* hcp Ru Σ7 (21-30)[0001] symmetrical tilt grain boundary with Zr impurity, on a Ru site at a distance of 1.1 Å from the grain boundary plane, 1 solute atom per 0.61 nm² of boundary: r2SCAN (remark: this method missed its lab check) impurity segregation energy with respect to the substitutional position in bulk Ru (negative = attractive) -1.10 eV